Computed values

Within DFT-r2SCAN, Ag₃Mg₂BiO₆ (space group C2/m) is found to have a formation energy of -1.4 eV per atom.

Within DFT-PBEsol, TiSi₃C₄ (space group Pmm2) is found to have a formation energy of -0.1 eV per atom.

Within DFT-PBEsol, ZrAl₂Si (space group I4̄m2) is found to have a formation energy of -0.5 eV per atom.

Within DFT-HSE06, RbCu₃TeSe (space group P3m1) is found to have a formation energy of -0.5 eV per atom.